At the rev-vdW-DF2 level, an ordered monolayer of the alkyne C12H5F17 (R-C≡CH → RCC* + ½ H2, R = 1H,1H,2H,2H-perfluorodecyl) on clean tantalum (110) surface (3.72 molecules per square nanometre, with 2 in the computational cell) (remark: this kind of calculation missed its lab check; such changes were mostly too negative) shows a ΔWF upon coating of 0.82 eV.
At the rev-vdW-DF2 level, an ordered monolayer of the amine C10H6F17N (R-NH2 → RNH2*, R = 1H,1H,2H,2H-perfluorodecyl) on bare CoSi2(111), ending in a Si-Co-Si trilayer (2.73 molecules per nm², 1 per cell) (remark: this kind of calculation missed its lab check; such changes were mostly too negative) shows a ΔWF upon coating of -1.48 eV.
According to BEEF-vdW on rev-vdW-DF2 geometries, an ordered monolayer of the thiol C11H24S (R-SH → RS* + ½ H2, R = undecyl) on bare Rh(111) (5.36 molecules per nm², 1 per cell) (remark: this kind of calculation missed its lab check; such changes were mostly too negative) has a ΔWF upon coating of -1.81 eV.
According to r²SCAN+rVV10 on rev-vdW-DF2 geometries, an ordered monolayer of the phosphonic acid C10H6F17O3P (R-PO(OH)2 → RPO3* + H2, R = 1H,1H,2H,2H-perfluorodecyl) on clean cobalt (0001) surface (3.17 molecules per square nanometre, with 1 in the computational cell) (remark: this kind of calculation missed its lab check; such changes were mostly too negative) has a ΔWF upon coating of -0.13 eV.
According to rev-vdW-DF2, an ordered monolayer of the amine C10H6F17N (R-NH2 → RNH2*, R = 1H,1H,2H,2H-perfluorodecyl) on clean silver (111) surface (3.47 molecules per square nanometre, with 1 in the computational cell) (remark: this kind of calculation missed its lab check; such changes were mostly too negative) has a ΔWF upon coating of -1.19 eV.
According to r²SCAN+rVV10 on rev-vdW-DF2 geometries, an ordered monolayer of the phosphonic acid C6H7O3P (R-PO(OH)2 → RPO3H* + H*, R = phenyl, H* on a surface anion) on clean wurtzite ZnO(101̄0) slab (2.98 molecules per square nanometre, with 1 in the computational cell) (remark: this kind of calculation missed its lab check; such changes were mostly too negative) has a surface-dipole contribution to the work function change on coating (vacuum-level step, no band bending) of -0.64 eV.
According to optB88-vdW on rev-vdW-DF2 geometries, an ordered monolayer of the carboxylic acid C13H23F3O2 (R-COOH → RCOO* + ½ H2, R = 12,12,12-trifluorododecyl) on clean gold (111) surface (3.43 molecules per square nanometre, with 1 in the computational cell) (remark: this kind of calculation missed its lab check; such changes were mostly too negative; noisy by about 0.05 eV; without the herringbone reconstruction) has a ΔWF upon coating of 0.07 eV.
According to optB88-vdW on rev-vdW-DF2 geometries, an ordered monolayer of the phosphonic acid C18H39O3P (R-PO(OH)2 → RPO3H* + H*, R = octadecyl, H* on a surface anion) on clean GaN(101̄0) surface (4.06 molecules per square nanometre, with 2 in the computational cell) (remark: this kind of calculation missed its lab check; such changes were mostly too negative; protons moved, so the layer isn't quite the equation's product) has a surface-dipole contribution to the work function change on coating (vacuum-level step, no band bending) of 0.28 eV.
At the r²SCAN+rVV10 on rev-vdW-DF2 geometries level, an ordered monolayer of the carboxylic acid C11H5F17O2 (R-COOH → RCOO* + ½ H2, R = 1H,1H,2H,2H-perfluorodecyl) on clean molybdenum (110) surface (3.58 molecules per square nanometre, with 1 in the computational cell) (remark: this kind of calculation missed its lab check; such changes were mostly too negative; a carboxylate has bent over, and binds through its carbon too) shows a ΔWF upon coating of 0.77 eV.
At the optB88-vdW on rev-vdW-DF2 geometries level, an ordered monolayer of the silanetriol C6H8O3Si (O-H* + R-Si(OH)3 → O-Si(OH)2R* + H2O, R = phenyl) on hydroxylated α-Al2O3(1-102), with 4.1 terminal OH and 4.1 bridging OH per nm² (4.11 molecules per nm², 2 per cell) (remark: this kind of calculation missed its lab check; such changes were mostly too negative; the silanes aren't cross-linked; protons moved, so the layer isn't quite the equation's product) shows a surface-dipole contribution to the work function change on coating (vacuum-level step, no band bending) of -0.16 eV.
According to rev-vdW-DF2, an ordered monolayer of the carboxylic acid C13H23F3O2 (R-COOH → RCOO* + ½ H2, R = 12,12,12-trifluorododecyl) on clean tungsten (110) surface (4.04 molecules per square nanometre, with 2 in the computational cell) (remark: this kind of calculation missed its lab check; such changes were mostly too negative; a carboxylate has bent over, and binds through its carbon too) has a ΔWF upon coating of -0.51 eV.
At the r²SCAN+rVV10 on rev-vdW-DF2 geometries level, an ordered monolayer of the amine C8H19N (R-NH2 → RNH2*, R = octyl) on bare NiAl(110) (4.33 molecules per nm², 1 per cell) (remark: this kind of calculation missed its lab check; such changes were mostly too negative) shows a ΔWF upon coating of -3.07 eV.
At the rev-vdW-DF2 level, an ordered monolayer of the alcohol C8H18O (R-OH → RO* + H*, R = octyl, H* on a surface anion) on clean hexagonal La₂O₃(0001) (4.99 molecules per square nanometre, with 2 in the computational cell) (remark: this kind of calculation missed its lab check; such changes were mostly too negative; includes a rearrangement of the surface) shows a surface-dipole contribution to the work function change on coating (vacuum-level step, no band bending) of -0.98 eV.
At the optB88-vdW on rev-vdW-DF2 geometries level, an ordered monolayer of the thiol C10H5F17S (R-SH → RS* + ½ H2, R = 1H,1H,2H,2H-perfluorodecyl) on bare Ir(111) (2.24 molecules per nm², 1 per cell) (remark: this kind of calculation missed its lab check; such changes were mostly too negative; noisy by about 0.05 eV) shows a ΔWF upon coating of -0.46 eV.
At the optB88-vdW on rev-vdW-DF2 geometries level, an ordered monolayer of the carboxylic acid C9H18O2 (R-COOH → RCOO* + ½ H2, R = octyl) on clean niobium (110) surface (4.34 molecules per square nanometre, with 1 in the computational cell) (remark: this kind of calculation missed its lab check; such changes were mostly too negative; noisy by about 0.05 eV; a carboxylate has bent over, and binds through its carbon too) shows a ΔWF upon coating of -1.16 eV.
According to rev-vdW-DF2, an ordered monolayer of the alkyne C14H26 (R-C≡CH → RCC* + ½ H2, R = dodecyl) on bare RuAl(110) (5.32 molecules per nm², 2 per cell) (remark: this kind of calculation missed its lab check; r2SCAN+rVV10's magnetism here may be an artefact; such changes were mostly too negative) has a ΔWF upon coating of -1.26 eV.